DFT results

[r2SCAN, against HSE06's band edges] Au₃ScO₆ (R-3m, #166), Cr incorporated on the Au sublattice (Cr_Au): acceptor CTL w.r.t. VBM = 2.49 eV, energy separation between the deepest defect level and the nearest band edge = 0.62 eV
[GGA-PBEsol] VSn₃ (P4₂/mnm, #136): shear modulus of elasticity = 41 GPa, E = 106 GPa
[r²SCAN] La4O (P63mc), no spin: mean atomic volume = 29.3 A^3/atom
[HSE06] Gd16VSi7O40 (P1): calculated electronic band gap = 3.06 eV
[r²SCAN] ZrSn₃O₈ (P-42₁m, #113), (100) surface plane: specific surface energy = 1.40 J/m²
[r2SCAN+rVV10] NaInSe₂ (R-3m, #166): compression modulus = 46 GPa
[r²SCAN] Ca6La6NiGe11 (P21/m): density = 5.21 g/cm³, energy relative to the most stable decomposition products = 113 meV atom⁻¹, cohesive energy of the solid = 4.25 eV atom⁻¹, density of states at the Fermi energy = 0.55 per eV per atom
[r²SCAN] Re₅PtB (Cmcm, #63): net spin moment = 0.00 μB/atom
[GGA-PBEsol] RhIr3GaGe3 (Pm): formation energy per atom = -0.36 eV atom⁻¹
[r2SCAN+U] Tl₂Ba₅Mn₅(SO₄)₁₂ (P1, #1): density = 4.11 g/cm³, energy relative to the most stable decomposition products = 18 meV atom⁻¹
[r²SCAN] Li2Mo3S4 (P-1): compression modulus = 60 GPa
[r²SCAN] MgSc8(SH)6Se2S8 (C2): calculated electronic band gap = 2.12 eV
[r²SCAN] Zr₁₂PtC₈Bi₈ (R-3m, #166), (0001) surface plane: specific surface energy = 0.37 J/m²
[r2SCAN+rVV10] Ir₂As (Fm-3m, #225): formation energy per atom = -0.03 eV atom⁻¹
[r²SCAN] TlBaBiTeO₆ (F-43m, #216): density = 8.33 g/cm³, energy relative to the most stable decomposition products = 32 meV atom⁻¹, cohesive energy of the solid = 4.16 eV atom⁻¹
[r²SCAN] Chevrel-phase TmMo₆S₈: compression modulus = 98 GPa